{"formula": "reaction Pt(MeCp)(CH3)3* → Pt(MeCp)(CH3)2* + CH3* on Si-terminated PtSi(011) (axes b < a < c)", "xc": "harmonic transition-state theory on RPBE//rev-vdW-DF2", "log₁₀ of the forward rate constant kf (s⁻¹) at 200 °C": 5.8, "log₁₀ of the forward rate constant kf (s⁻¹) at 300 °C": 7.1, "log₁₀ of the forward rate constant kf (s⁻¹) at 400 °C": 7.9, "log10 of the reverse rate constant in s⁻¹ at 300 °C, per site at unit coverages": -10.9, "log10 γ at 300 °C, γ = reaction probability per gas-surface collision": -12.3}
{"formula": "the reaction B2* → 2 B* on Ru(10-15)", "xc": "harmonic transition-state theory on RPBE//rev-vdW-DF2", "log₁₀ of the forward rate constant kf (s⁻¹) at 200 °C": 9.9, "log₁₀ of the forward rate constant kf (s⁻¹) at 300 °C": 10.5, "log₁₀ of the forward rate constant kf (s⁻¹) at 400 °C": 10.9, "log10 of the reverse rate constant in s⁻¹ at 300 °C, per site at unit coverages": 2.7}